crystal  space group  method  result
Ag1 As4 Ba4 Cu2 Li1  Cm  HSE06  mean distance from Li to its 4 nearest neighbours 2.442 Å; mean distance from Ag to its 4 nearest neighbours 2.525 Å
Li1 Na3 O4 Pt1  Cm  r2SCAN  mean distance from Li to its 4 nearest neighbours 2.119 Å; mean distance from Na to its 4 nearest neighbours 2.303 Å